Crystal	Space group	Case	Theory	Remark	Result
LiYbO2 (lithium ytterbium oxide)	R-3m	-	BEEF-vdW	-	m_e* 0.84 m₀
Zn3InBiSe6	R3	-	B3PW91	-	theoretical E_g^dir 2.777 eV
BeRb4AsP	P1	-	r²SCAN	-	relative energy vs. R3m ordering 0.207 meV/atom
YInK2I6	R3	-	HSE06	-	enthalpy of formation -1.47 eV/atom
NbTaSc2N4O2	Pm	-	PBEsol	-	static dielectric constant 29.8
TaSe5	Cmcm	+1% biaxial strain in the (100) plane, other dimensions held	optB88-vdW	-	electronic density of states near the Fermi level (within about 0.4 eV) 0.355 states/eV per atom
MnLa2CaO6	R-3	-	PBEsol	-	elastic stiffness constant C44 40.38 GPa; largest atomic spin magnetic moment 2.504 Bohr magnetons; Poisson's ratio (Voigt–Reuss–Hill average) 0.339; polycrystalline longitudinal sound velocity 5.726 km/s; isotropic aggregate V_S 2.825 km/s; θ_D from the mean sound velocity 404.2 K
SrVMnP2	I-4m2	-	r²SCAN	doubtful	V/N 19.3 Å³/atom